Computed values

[r²SCAN+rVV10 and r²SCAN] YAuTe2 in Cm: Froehlich coupling parameter of the electron polaron = 0.721, stabilisation energy of the electron polaron = 13 meV, hole Fröhlich parameter α_h = 0.739, polaronic binding energy of a hole = 13 meV, polaron effective mass m_p* (holes) = 0.51 m0, effective LO phonon energy ħω_LO = 17 meV
[HSE06] Li2B2Se5 in C2/c: optical dielectric constant = 6.25, refractive index n = 2.50, optical birefringence = 0.294, optical reflectivity at photon energies below E_g = 0.184, optical polarizability = 25.4 Å³ per formula unit
[r2SCAN] nickel gallium vanadium selenide (NiGaV3Se8) in R3m (remark: without LO-TO splitting): highest optical phonon frequency at Γ = 336 cm⁻¹
[r²SCAN and r²SCAN+rVV10] cesium praseodymium sulfide (CsPrS2) in P63/mmc: optical dielectric constant = 4.66, ionic dielectric constant = 7.52, refractive index n = 2.16, optical birefringence = 0.169, optical reflectivity at photon energies below E_g = 0.135, optical polarizability = 16.4 Å³ per formula unit
[r2SCAN] NaHSO4 in P21/c: root-mean-square displacement of sulfur atoms along a at 298 K = 0.111 angstrom, u_rms(S) along b at 298 K = 0.113 angstrom, u_rms,∥c(S, 298 K) = 0.111 angstrom, root-mean-square displacement of oxygen atoms along a at 298 K = 0.143 angstrom, u_rms(O) along b at 298 K = 0.140 angstrom, u_rms,∥c(O, 298 K) = 0.142 angstrom
[r2SCAN] chiolite (Na5Al3F14): average high-frequency dielectric constant ε_∞ = 1.86
[r²SCAN + SOC] normal spinel Mg2SnO4 in Fd-3m, electrons: max. power factor/τ (T = 300 K) = 2.3 ×10¹⁰ W/(m K² s), max. power factor/τ (T = 600 K) = 6.2 ×10¹⁰ W/(m K² s), max. power factor/τ (T = 900 K) = 11 ×10¹⁰ W/(m K² s)
[r²SCAN+rVV10] ordered AlSb0.5P0.5 in I-42d: average on-site force constant of Al = 154 N/m, average on-site force constant of Sb = 161 N/m, average on-site force constant of P = 182 N/m